Computed values

Crystal	Symmetry	Method	Theoretical energy difference ΔE (absorption onset minus band gap) [eV]	Lowest photon energy with direct absorption coefficient α_dir ≥ 10 μm⁻¹ [eV]	Direct-transition absorption coefficient α(589 nm) [per μm]	Ideal PCE at 0.5 μm absorber thickness (direct transitions only) [%]
NaO₄Os	I4₁/a	r2SCAN shifted to the HSE06 gap	0.37	2.03	1.2	10.8
KAgZnSe2	Cmme	r2SCAN+rVV10 shifted to the HSE06 gap	0.74	3.39	0.00	4.2